r2SCAN+rVV10 run on SnNbMoS6 in P3m1 finished: calculated E_gap = 0.00 eV
DFT-r2SCAN run on Sr3Fe2SnS9 in P-3m1 finished: net spin moment = 0.50 Bohr magnetons per atom
PBE+U run on orthorhombic Eu3RhB4 in Immm finished: net spin moment = 2.70 Bohr magnetons per atom
MACE-MPA-0 (machine-learned potential) run on trigonal In4NP2As in P3m1 finished: shear modulus (VRH average) = 23.95 GPa, E_Hill = 63.92 GPa, C11 = 101.4 GPa, C12 = 54.06 GPa, C13 = 39.33 GPa, C33 = 110.8 GPa